Simulation summary

optB88-vdW run on GeSi5 in P3m1 finished: calculated width of the largest electronic gap close to EF = 0.640 eV, calculated energy separation between the highest filled and lowest empty states = 0.640 eV